## short-circuited Rh/o-Hf0.5Zr0.5O2/Rh heterostructure (polar Pca2_1 phase, all layers (111)-oriented), 6 cation planes thick, ordered alloy, fcc Rh strained to fit the film, abrupt single-domain model, polarization counted from cubic fluorite, with 1/2 O added and 1/2 H added for each outermost cation at its top interface, polarized toward the top interface
RPBE on r2SCAN+rVV10 geometries results
remark: not checked against measurements; includes any change in the interface's reconstruction
uncorrected OH incorporation energy at the interface, relative to the stoichiometric interface and to O2 and H2 at 0 K: -2.08 eV per OH added